First-principles data

In2 Sb1 Ti5 [I4/mmm, No. 139], Sb(In) (q = 0) center, supercell size: 32 atoms
functional: PBEsol
density of states within about 0.4 eV of the Fermi level: 0.845 states/eV per atom

Ag3 Ti2 [P4/nmm, No. 129]
functional: PBEsol
volume: 16.4 Å³/atom

Mg5YAg6 [P2/m], (001) surface, 7.1 Å film
functional: optB88-vdW
work function: 4.13 eV

neptunyl difluoride (NpO₂F₂) [R3̄m, No. 166], two-dimensional (2D) nanosheet, 3-layer-thick film
functional: rVV10
mean distance to the nearest neighbour: 2.043 Å
height between the outermost atoms: 13.53 Å
mean spacing of the layers: 4.990 Å

Cu1 Ge2 Mg3 Y3 [P6̄2m, No. 189], V(Y) (q = 0) center, 27-atom simulation cell, with respect to the elemental phases
functional: HSE06
remark: doubtful: it includes the strain energy of another functional's geometry
formation energy: 3.11 eV

Nb1 Si1 Y1 [I4/mmm, No. 139], (001)-oriented surface, 15.5 Å thick
functional: PBEsol+DMFT
computed band gap: 0.00 eV

Nb8Mo, (110) film, about 14 Å thick, with Ti for the outermost Nb
functional: PBEsol
mean distance to the nearest neighbour: 2.706 Å
height between the outermost atoms: 11.25 Å
distance from a replaced site to the nearest atom of the rest of the film: 2.580 Å

InGeTe [R-3m]
functional: rVV10
remark: without LO-TO splitting
highest zone-center phonon: 233 cm-1

CaRh2B2 [Fddd], (010) surface, 6.9 Å film
functional: PBEsol
density of states within about 0.2 eV of the Fermi level: 0.405 states/eV per atom

Ge2 Sn1 [I4̄m2, No. 119], (100)-oriented surface, 8.4 Å thick hydrogen-passivated film
functional: r²SCAN
ionization potential: 4.51 eV

Al5 Co2 Cu1 Pt1 Ru1 [Cm, No. 8]
functional: PBEsol
formation energy: -0.48 eV/atom

6R-TaS2 [R3m], Sb substituting for S (site 1 of 4), 1 in 16
functional: PBEsol+D3(BJ)
remark: doubtful: the cells may differ in a second way, such as a distortion that only some of them made, so their differences needn't come from the stated change
substitution energy: 1.95 eV